compound  case  method  remark  result
gas-phase reaction Mo(CO)5 + SiH3OH → MoH(OSiH3)(CO)5  second reactant: a molecular model of a lone silanol, in its smallest model; surface modeled: silica  ωB97M-V//ωB97X-D3(BJ)  not checked against measurements  enthalpy of reaction at 298 K -13.6 kJ/mol; Δ$_{r}$G(100 °C, 1 bar) 43.5 kJ/mol; Δ$_{r}$G(200 °C, 1 bar) 59.6 kJ/mol; Δ$_{r}$G(300 °C, 1 bar) 75.7 kJ/mol; Δ$_{r}$G(400 °C, 1 bar) 91.6 kJ/mol
gas-phase reaction TaF4(NEtMe) → TaF4(NHMe) + C2H4  -  CCSD(T)//PBE0-D3(BJ)  not checked against measurements  reaction enthalpy at 298 K 74.4 kJ/mol
gas-phase reaction MoCl5 + SiH4 → MoHCl4 + SiH3Cl  -  PBE0-D3(BJ)  not checked against measurements  reaction enthalpy at 298 K -22.5 kJ/mol; reaction entropy at 298 K and 1 bar 34 J/(mol K)
the gas-phase reaction GeCl4 + H2O → GeCl3(OH) + HCl  -  ωB97M(2)//PBE0-D3(BJ)  not checked against measurements  reaction enthalpy at 298 K 22.7 kJ/mol
gas-phase reaction Zr(NHiPr)(NMe2)3 → ZrH(NMe2)3 + HN=CMe2  -  r2SCAN-D4//PBE0-D3(BJ)  not checked against measurements  reaction enthalpy at 298 K 172.0 kJ/mol
gas-phase reaction (CH3)3CNH2 → CH3C(CH3)NH2 + CH3  -  RPBE//PBE0-D3(BJ)  -  reaction enthalpy at 298 K 281.0 kJ/mol
gas-phase reaction AlH2(OtBu) → AlH2(OH) + Me2C=CH2  -  PBE0-D3(BJ)  not checked against measurements  reaction enthalpy at 298 K 62.1 kJ/mol; reaction entropy at 298 K and 1 bar 168 J/(mol K)
the gas-phase reaction TeEt2 + HF → TeEtF + C2H6  -  CCSD(T)//PBE0-D3(BJ)  not checked against measurements  reaction enthalpy at 298 K 17.9 kJ/mol
gas-phase reaction Hf(CH3)2Cp2 + Si(OH)(CH3)(OSiH3)2 → Hf(OSi(CH3)(OSiH3)2)(CH3)2Cp + CpH  second reactant: a molecular model of a silanol beside a methyl; surface modeled: a low-k organosilicate  PBE0-D3(BJ)//ωB97X-D3(BJ)  not checked against measurements  enthalpy of reaction at 298 K -15.5 kJ/mol
gas-phase reaction Hhfac → CF3CCC(CF3)O + H2O  Hhfac: hexafluoroacetylacetone (enol), hfac: hexafluoroacetylacetonate  rev-vdW-DF2//PBE0-D3(BJ)  not checked against measurements  reaction enthalpy at 298 K 219.1 kJ/mol
the gas-phase reaction Al(Me-amd)I2 → Al(Me-amd)I + I  Me-amd: N,N'-dimethylacetamidinate  CCSD(T)//PBE0-D3(BJ)  not checked against measurements  reaction enthalpy at 298 K 362.8 kJ/mol
gas-phase reaction NbHCl4 → NbCl3 + HCl  -  r2SCAN-D4//PBE0-D3(BJ)  not checked against measurements  reaction enthalpy at 298 K 184.0 kJ/mol